Calculated properties

r2SCAN+rVV10 run on amorphous Sn76In24 oxide (remark: a learned potential made the glass) finished: density ρ = 6.739 g/cm^3, modulus of elasticity = 127.615 GPa, mean cationic coordination number ⟨CN⟩ = 5.887, mean bond distance = 2.091 Å, per-atom formation energy = -1.756 eV atom⁻¹
r2SCAN run on amorphous Si32Se68 (remark: a learned potential made the glass) finished: dielectric constant κ (static) = 5.676